Simulation summary

rs-Al0.67Sc0.33N with 12.5 cation% B (fully relaxed Al26Sc16B6N48 supercell, one special quasi-random structure) was studied in LDA (remark: not checked against measurements), where its a equals 4.188 Å.
gaseous SnEt3 (name: triethyltin) was studied in ωB97M-V//ωB97X-D3(BJ) (remark: not checked against measurements), where its IP_vert equals 6.97 eV, its AIE equals 6.11 eV, its vertical electron affinity equals 0.99 eV, its adiabatic electron affinity EA_ad equals 1.61 eV and its anion vertical electron detachment energy (VEDE) equals 1.98 eV.
The band of the Mo-O stretch of O bonded to Al and Mo (one mode per cell) at the reacting site after the step O-H* + MoF6 → O-MoF5* + HF on surface-hydroxylated α-Al2O3(0001) with bridge-bonded OH at an areal density of 15.3 nm⁻² (computational cell 1.4 nm² in area) was studied in GGA-PBEsol (remark: not checked against measurements; the product may have lower forms), where its IR intensity per cell with the field normal to the surface equals 160 km/mol.
Within RPBE//r²SCAN+rVV10, an inhibitor layer of butylphosphonic acid (bound by BuPO3H2 → PC4H10O3* + ½ H2) on clean Mo(110) (1.54 nm² of surface per supercell) (remark: r2SCAN+rVV10 missed its lab check on layers' densities and losses) is found to have a saturation coverage θ_sat (filled until no sites remain or further molecules gain over 2.0 eV less than the first) of 4.6 molecules per nm².
gaseous CrS3 (name: chromium trisulfide) was studied in binary-encounter-Bethe (BEB) theory on Hartree-Fock orbitals with an ωB97M-V threshold (remark: not checked against measurements; its ionization threshold is unsure; Hartree-Fock's electronic state may differ from DFT's; spin-contaminated), where its total ionisation cross section σ_ion for 70 eV electrons equals 12.6 Å², its total ionisation cross section σ_ion for 100 eV electrons equals 12.1 Å², its total ionisation cross section σ_ion for 200 eV electrons equals 9.50 Å², its total ionisation cross section σ_ion for 500 eV electrons equals 5.56 Å² and its total ionisation cross section σ_ion for 1000 eV electrons equals 3.37 Å².
cleavage of the V(NH2)–O bond in gas-phase VO(NH2) was studied in CCSD(T)//ωB97X-D3(BJ) (remark: not checked against measurements; some of this molecule's thresholds have a large triples correction), where its BDE at 0 K equals 6.54 eV.
P on In's site near the interface of HfO2 on In-terminated InP(001) (3.6 Å into the InP from interface 1, the upper cation-terminated (001) face of InP against HfO2, at a site bonded to 4 P) was studied in r²SCAN (remark: one site in one model; includes a wider rearrangement of the stack; its depth differs with its charge; the same calculation in HSE06 missed its lab check), where its (+2/0) charge transition level above the VBM of InP equals 0.93 eV.
interstitial C at the coincidence interface of tetragonal MoSi2(110) with bcc Ta(110) (minimum-energy site, one solute / 1.06 nm², 3:7 surface supercell match, θ = 24.7°, Ta strains 1.4% and -3.1%) was studied in r²SCAN (remark: an idealized interface, with no sites tried inside the Ta), where its nearest Ta neighbour distance from the C solute equals 2.03 Å, its nearest Mo neighbour distance from the C solute equals 2.54 Å, its Bader charge of the C solute equals -1.83 e and its C solute Voronoi volume equals 10.7 Å³.
Within r²SCAN+rVV10, the reaction C2H5O* + H* → EtOH at a full inhibitor layer of ethanol (bound by EtOH + OH* → C2H5O* + H2O; 5.9 per nm²) on a-HfO2 with a surface OH coverage of 6.7 per nm² (1.19 nm² of surface per supercell) (remark: one patch of a glass that a learned potential made) is found to have a transition-state Bader charge of the reacting Hf atom of 2.71 e and a transition-state Bader charge of the reacting H atom of 0.62 e.
Within DLPNO-CCSD(T)/CBS//B3LYP-D4 plus ωB97M-V/SMD solvation, HF-induced splitting of Si(OH)3-OSi(OH)3 (SiO2 model cluster) at its Si–O bond under aqueous conditions (associative attack at 1 molar etchant, with 3 more water molecules included explicitly) (remark: this method missed its lab check) is found to have a free energy of the product complex with respect to the isolated reactants at 25 °C of -1.9 kJ/mol.
The reaction Si-O + H2O → Si-OH + H-O of one molecule with one Si-O bond in La2Si2O7 in the amorphous state (at a 1.6 Å scissile bond chosen as representative, where the attacked silicon has 4 O ligands and the leaving oxygen binds 1 Si and 2 La at 124° and 134° to the bond) was studied in r²SCAN on r²SCAN+rVV10 geometries (remark: the same calculation in r2SCAN+rVV10 missed its lab check on reaction energies; a learned potential made the glass; other bonds change too; the search is unsure in glasses with a metal), where its reaction energy relative to the gas-phase molecule and the pristine glass (negative = exothermic) equals 0.48 eV.
An O atom (bonded to 3 Al at 1.74 to 1.90 Å; 2.5 Å from the defect's centre; 5.1 Å into the amorphous Al2O3 from the interface) at an O vacancy (charge 0; 5.1 Å into the amorphous Al2O3 from the interface) in a stack of a-Al2O3/a-InGaZnO4 stack was studied in r²SCAN ΔSCF on HSE06 geometries (remark: atoms' shifts narrowly missed their lab check; one small model of the interface), where its ΔE_B(O 1s) relative to the same atom in the defect-free system equals 0.06 eV.
Within a collision-limit estimate on ωB97M(2)//PBE0-D3(BJ), the gas-phase reaction InMeF2 → InF2 + Me (remark: not checked against measurements) is found to have an upper limit of log10 k∞ (k∞ in s⁻¹) at 200 °C of -11.7, an upper limit of log10 k∞ (k∞ in s⁻¹) at 300 °C of -6.4 and an upper limit of log10 k∞ (k∞ in s⁻¹) at 400 °C of -2.8.
Within LAK + Boltzmann transport with a constant mean free path, NiTaP2 (Pnma) (r2SCAN cell and atomic positions, with c > a > b) (remark: the same calculation in r2SCAN missed its lab check) is found to have a Hall carrier density at 295 K from the absolute value of the average Hall coefficient of 1.05 ×10²² cm⁻³ and a ratio of Hall mobility to mean free path (in nm) at 295 K of 2.31 cm2/V·s.
Within GGA-PBEsol, TiO2:Al (rutile, 2 Al_Ti + 1 V_O in 16 f.u.) (lowest arrangement found, (101) film strained 50% of the way to the lattice of MoO2, space group P1) (remark: not checked against measurements; the rutile cell can't hold a distortion that may lower it; for one orientation of the dopants) is found to have a strain energy referenced to the fully relaxed, stress-free cell of 24.5 meV per formula unit, a mean in-plane stress σ_∥ (tension positive) of 5.7 GPa, an imposed in-plane lattice strain via the basal cell edge (+ = tensile) of 2.90 % and an in-plane film strain due to the mismatch in c (positive if tensile) of -2.72 %.
Y(Zn) in zinc oxide (charge state +1, free-carrier scattering neglected, defect concentration 1 × 10²⁰ cm⁻³) was studied in r²SCAN + T-matrix and Boltzmann transport (remark: this method missed its lab check on dopants that give free carriers; the defect's scattering is probably a little low), where its average inverse relaxation time for phonon-defect scattering at 1.5 THz (force-constant change ΔK only) equals 73 ns⁻¹, its average inverse relaxation time for phonon-defect scattering at 2 THz (force-constant change ΔK only) equals 49 ns⁻¹, its average inverse relaxation time for phonon-defect scattering at 3 THz (force-constant change ΔK only) equals 39 ns⁻¹ and its average inverse relaxation time for phonon-defect scattering at 4 THz (force-constant change ΔK only) equals 20 ns⁻¹.
Within r²SCAN+rVV10, an unsupported 5-cation-layer Hf0.5Zr0.5O2 (111) slab cleaved from the monoclinic P21/c phase (Hf and Zr occupying alternate planes, -1.5% equibiaxial strain, adsorbate-free) (remark: this method missed its lab check) is found to have an interlayer relaxation between cation layers 1 and 2 relative to the bulk (numbered from the surface with the higher vacuum level) of 0.2 %, an interlayer relaxation between cation layers 2 and 3 relative to the bulk (numbered from the surface with the higher vacuum level) of 0.5 %, an interlayer relaxation between cation layers 3 and 4 relative to the bulk (numbered from the surface with the higher vacuum level) of 0.5 % and an interlayer relaxation between cation layers 4 and 5 relative to the bulk (numbered from the surface with the higher vacuum level) of 0.2 %.
the gas-phase ion-pair formation e⁻ + ReO(OMe) → Re(OMe)⁺ + O⁻ + e⁻ was studied in CCSD(T)//ωB97X-D3(BJ) (remark: not checked against measurements; some of this molecule's thresholds have a large triples correction), where its thermodynamic threshold (T = 0 K) equals 12.93 eV.
B(i) in magnesium oxide (lowest-energy state along the hop path) was studied in r²SCAN (remark: not checked against measurements), where its trace of the relaxation volume tensor for q = -1, E_F at the VBM equals 24.8 Å³ and its ΔV_rel (q = -1, E_F = E_C) equals 15.0 Å³.
O bound to the N vacancy in hafnium nitride (Fm-3m) (relative to the defect-free crystal, O adjacent to 6 Hf, H2O as O source and H2 as by-product, pure N as reservoir for the removed N) was studied in r²SCAN+rVV10 on rescaled r²SCAN geometries (remark: not checked against measurements), where its E_sol (no ZPE) equals 1.59 eV and its zero-point-corrected dissolution energy (zero-point term from r²SCAN) equals 1.35 eV.
the surface reaction Al(Me-amd)Cl(ads) → AlCl(ads) + Me-amd(ads) on IrAl(110) with mixed Al/Ir termination (Me-amd: N,N'-dimethylacetamidinate) was studied in harmonic transition-state theory on optB88-vdW//rev-vdW-DF2 (remark: the same calculation in rev-vdW-DF2 missed its lab check on barriers), where its log10(k_1/s⁻¹), forward step, T = 200 °C equals 9.4, its log10(k_1/s⁻¹), forward step, T = 300 °C equals 10.0, its log10(k_1/s⁻¹), forward step, T = 400 °C equals 10.5 and its log10 of the reverse reaction rate per site in s⁻¹ at unit coverages and 300 °C equals 11.4.
wurtzite Zn0.67Mg0.33O doped with Zr (4.17% of cation sites), charge-compensated by cation vacancies (4.17% of cation sites) (fully relaxed Zn28Mg16Zr2O48 supercell, one special quasi-random structure) was studied in HSE (remark: not checked against measurements), where its k_t² equals 13.7 %.
A Pt atom (bonded to 4 C, and to Si of the surface) of intact adsorbed Pt(MeCp)Me3 on bare NiSi(010), in the setting Pnma, whose b is the shortest axis (coverage 0.89 per nm²) was studied in r²SCAN on r²SCAN+rVV10 geometries (remark: the thin slab distorts; the surface is metastable, as it has a lower form; partly dissociated, with a bond stretched by over 18%; at best metastable, as a reacted form is lower), where its Bader effective charge of platinum in the ground state equals 0.21 e, its Bader charge on core-ionised Pt, counting the hole's positive charge equals 0.16 e and its adsorbate Bader electron gain in the core-hole state (overstates charge transfer) equals 0.92.
A C atom (in a molecule with no bond to the surface; bonded to 3 F and C; one of 2 alike) of intact adsorbed hexafluoroacetylacetone (enol) on α-cristobalite SiO2(101) with 4.9 single silanols per nm² (coverage 0.61 per nm²) was studied in HSE06 ΔSCF on r²SCAN+rVV10 geometries (remark: not checked against measurements), where its ΔE_B(C 1s) relative to the free Hhfac molecule's C bonded to 3 F and C (non-H neighbours at 1.32, 1.34, 1.35 and 1.54 Å) equals 0.03 eV.
Within r²SCAN + Landauer transport, Co at the Σ5(001) twist GB in fcc Rh (on Rh sites, solute coverage 1.38 atoms/nm²) (remark: this method missed its lab check on pure metals' clean boundaries; what a magnetic solute adds depends strongly on the functional; may not be converged) is found to have a Δγ_GB (specific resistance change from the clean GB) of 0.034 fΩ m², an area-normalized resistance of 0.432 fΩ m², an average reflection probability R of 50.7 % and a Landauer conductance per unit area of 1.173 ×10¹⁵ S/m².
Within r²SCAN+rVV10, Sn adsorbed on free-standing single-layer GaS (remark: such values missed their lab check) is found to have a (0/-1) defect level above the top of the valence band of 2.58 eV, a (0/-1) defect level below the bottom of the conduction band of 0.22 eV and an ε(0/-1) vs. vacuum of -3.91 eV.
gaseous GaMe2(PH3)⁻ (singlet, anion of: dimethyl(phosphine)gallium) was studied in ωB97X-D3(BJ), where its vibrational zero-point energy equals 2.559 eV.
the reaction CH3CH(CH3)NC(CH3)NC(CH2)CH3* → CH3C(CH2)NC(CH3)NC(CH3)CH3* + H* on Ni-terminated δ-Ni2Si(100) (axes b < a < c) was studied in RPBE//rev-vdW-DF2 (remark: not checked against measurements), where its ΔE_r (each adsorbed species calculated separately) equals 0.54 eV.
Within r²SCAN+rVV10, (0001)-oriented wurtzite AlN between short-circuited (110)-oriented CoSi2 electrodes (t = 8 cation planes, CoSi2 (C1, fluorite) strained to film, abrupt, single-domain) (remark: not checked against measurements) is found to have an out-of-plane polarization ratio P_mid-film/P_bulk of 102 %.
Within r²SCAN+rVV10, HCl adsorbed on H-terminated 4H-SiC(000-1), with one H on each top C atom (adsorbed as the whole molecule, 1.02 per square nanometre) is found to have a total Bader charge summed over the adsorbate atoms, net of nuclear charge of -0.02 e and an adsorption-induced vacuum level shift of 0.44 eV.
Within r²SCAN, an O vacancy in a stack of orthorhombic Hf0.5Zr0.5O2 between W(001) electrodes (in orthorhombic Hf0.5Zr0.5O2, 9.0 Å from the outermost electrode plane at interface 2, site coordinated by 1 Hf and 2 Zr, 7.5×10¹³ cm⁻²) (remark: one site in one model; another charge is nearly as low) is found to have a defect charge state q at the Fermi level of the electrode of 1 e, a Bader electron transfer from the defect to the electrode of 0.24 and a min. Hf-Zr dist. across vacancy of 3.63 Å.
Within r²SCAN+rVV10, GaMe3 adsorbed on hydroxylated bixbyite In2O3(111), with 3.4 bridging OH per nm² (coverage 0.56 per nm², reacted: split into GaC2H6 (on O) and CH3 (on O), 1 Ga-C bond opened) (remark: not checked against measurements; electrons probably enter the slab's conduction band, so it's sensitive to the cell and method; other products may be lower) is found to have an adsorption energy with surface reaction, referenced to the gas-phase molecule (exothermic negative) of -1.67 eV.